DFT results

At the harmonic transition-state theory on optB88-vdW//rev-vdW-DF2 level, the H-transfer step from adsorbed CH3C(CH2)NC to the Ni(111) surface, CH3C(CH2)NC* → CH3C(CH)NC* + H* (remark: the same calculation in rev-vdW-DF2 missed its lab check on barriers) shows a log10(kf/s⁻¹) at 200 °C of 8.9, a log10(kf/s⁻¹) at 300 °C of 9.8, a log10(kf/s⁻¹) at 400 °C of 10.4 and a log10 of the reverse rate constant in s⁻¹ at 300 °C, per site at unit coverages of 7.7. According to HSE06 on HSE06+D3(BJ) geometries, an Al atom (bonded to 4 O at 1.70 to 1.81 Å; 2.0 Å into the amorphous Al2O3 from the interface) in a stack of amorphous Al2O3 on single-layer MoS2 (remark: one small model of the interface) has an IAO partial charge on Al in the ground state of 1.33 e. At the PBE0-D3(BJ) level, the gas-phase reaction Y(OMe)3 → Y(OMe)2 + OMe (remark: not checked against measurements) shows a bond dissociation enthalpy (BDE) at 298 K of 432.8 kJ/mol and a reaction entropy at 298 K and 1 bar of 139 J/(mol K). According to RPBE//r2SCAN+rVV10, the etch step (*Si)2SiF2 + F2(g) → (*Si)SiF3 + *SiF (F2 breaking the Si-Si back bond; once the site has reacted with 1 F2) on F-terminated Si(100)-(2×1), one F per dimer atom (lateral cell area of 1.18 nm²) (remark: not checked against measurements) has a reaction energy from the separated reactants to the product of -6.30 eV and an energy change of reaction from isolated reactants to product, best site found of -6.73 eV. At the r²SCAN level, the Cr_Ti defect in α-Ti shows a m_loc (solute) of 3.2 Bohr magnetons and a difference in total spin moment between the defective and perfect supercells, M(defect) − M(perfect) of 3.0 Bohr magnetons. At the HSE06 on r2SCAN geometries level, an In atom (with a share of the trapped electrons; neighbours O at 2.15, 2.16, 2.27 and 2.43 Å; nearest metal Zn at 2.94 Å; 1.88 Å from the defect) at an O vacancy (charge 0; the missing O was bonded to 1 In and 2 Zn; nearest metals Zn at 1.9 Å, In at 1.9 Å, Zn at 2.3 Å, Ga at 2.8 Å and Ga at 3.0 Å) in amorphous-phase InGaZnO4 (remark: such values missed their lab check, which had only other elements; a learned potential made the glass) shows a ¹¹⁵In C_Q of 192 MHz and a quadrupolar asymmetry of 0.70. According to HSE06-D3(BJ)//r2SCAN+rVV10, the reaction [C2H3O2]* + Mo(NMe2)4 → NMe2* + [C2H3O2]Mo(NMe2)3 (Mo(NMe2)4 = tetrakis(dimethylamido)molybdenum) at a full inhibitor layer of acetic acid (bound by AcOH + OH* → C2H3O2* + H2O; 3.4 per nm²), less one molecule per cell, on amorphous SiO2 with 4.1 OH per nm² (1.45 nm² cell) (remark: not checked against measurements; one patch of a glass that a learned potential made; the slab has a lower form) has an E(adsorbed products) − E(separated reactants) of -0.80 eV and a ΔE, separated reactants → separated products of -0.05 eV. At the r2SCAN+rVV10 level, the reaction Ge-O + H2O → Ge-OH + H-O of one molecule with one Ge-O bond in vitreous GeO2 (site-averaged over 3 representative bonds) (remark: barely checked against measurements; a learned potential made the glass; probably about 0.2 eV too low, to judge by coupled cluster on molecules; at some sites the attacked bond doesn't fully break) shows a relative TS energy ΔETS (w.r.t. the gas-phase reactant and guest-free glass) of 0.70 eV. According to r²SCAN, WSi2 (space group I4/mmm, no. 139) (C11b structure, uniaxial tension along [001], all other stress components relaxed) (remark: past the first instability in r2SCAN) has a shortest W–Si bond length at peak stress among bonds present in the unstrained crystal of 2.63 angstrom, a maximum W–Si bond length at peak stress (bonds as defined in the unstrained crystal) of 3.17 angstrom, a smallest silicon–silicon separation at maximum stress between atoms that were neighbours at zero strain of 2.82 angstrom and a d_max(Si–Si) at peak stress over the neighbour pairs of the undeformed lattice of 2.83 angstrom. At the HSE06-D3(BJ)//r2SCAN+rVV10 level, the reaction O-H* + MoO2Cl2 → O-MoO2Cl* + HCl at a full inhibitor layer of ethanethiol (bound by EtSH + OH* → C2H5S* + H2O; 4.5 per nm²), less one molecule per cell, on OH-terminated amorphous Al2O3 (7.2 OH nm⁻²) (lateral cell area: 1.11 nm²) (remark: not checked against measurements; one patch of a glass that a learned potential made; the slab has a lower form) shows a ΔETS (vs. separated reactants) of -0.70 eV, an Ea from the adsorbed state of 0.59 eV, an E(adsorbed products) − E(separated reactants) of -1.00 eV and a ΔE, separated reactants → separated products of -0.73 eV. At the HSE06 level, the (Cu_Zn + v_O) complex in ZnO (charge +2, spin 1/2, about Cs symmetry, nucleus: Cu with 3 O at 1.85 to 1.89 Å, part of the defect and with the most spin) (remark: transition-metal guests' couplings missed their lab check; much of the isotropic part may be the PAW potential's error; the orbital term is left out, and may be large) shows a ⁶³Cu A-tensor eigenvalue with the smallest absolute value of 9.31 MHz, a principal value of A(⁶³Cu) with the second-largest magnitude of 41.4 MHz, a largest-magnitude principal ⁶³Cu HFCC of -793 MHz and a ⁶³Cu Fermi contact term due to core polarisation of -222 MHz. According to r2SCAN+rVV10, HfO2:Si (space group P42/nmc, 12.5 at.% Si on a cation basis, dopants successively filling neighboring cation planes ⊥ the polar phase's a axis) (Hf28Si4O64 supercell, cell shape and volume relaxed to zero stress) (remark: the tetragonal cell is distorted, and is tetragonal only on average) has an average QTAIM atomic charge of Si of 3.30 e, an average QTAIM atomic charge of Hf of 2.74 e and an average QTAIM atomic charge of O of -1.40 e. At the r²SCAN level, the Co-doped (11-21)[1-100] symmetric tilt GB in hcp Ru (solute coverage of one atom per 0.84 nm²) (remark: only its sign was checked against measurements; the host has moments that may be an artifact) shows a Rice-Wang change in cleavage work per impurity atom (negative when embrittling), impurity at its minimum-energy site on either cleaved surface of -0.53 eV and a ΔW_sep (solute at its lowest-energy fracture-surface site) of -0.10 J/m^2. At the r2SCAN-D4//ωB97X-D3(BJ) level, the gas-phase dissociative electron attachment e⁻ + H3PO3 → HOPHO + OH⁻ (parent molecule: phosphonic acid) (remark: not checked against measurements) shows an Eth (thermochemical, 0 K) of 3.20 eV. According to RPBE//r2SCAN+rVV10, the reaction NH2(surface) + HCl(g) → Cl(surface) + NH3(g) on AlN(10-10), with one NH2 on each top Al and one H on each top N, after replacing 1.1 NH2 per nm² by Cl (lateral cell area of 0.93 nm²) (remark: not checked against measurements) has an average ΔE of reaction over the coverage range from zero to the present coverage of -0.99 eV. According to r2SCAN+rVV10, the reaction O-H* + GeH4 → O-GeH3* + H2 on a-Si2N2O with NH2, OH and NH surface densities of 1.7, 3.4 and 3.4 nm⁻² (lateral cell area: 1.18 nm²) (remark: this method missed its lab check on barriers; its edge-sharing tetrahedra may be unusually reactive; one patch of a glass that a learned potential made; the slab has a lower form) has an Ea from the adsorbed state of 1.65 eV and a ΔETS (vs. separated reactants) of 1.36 eV.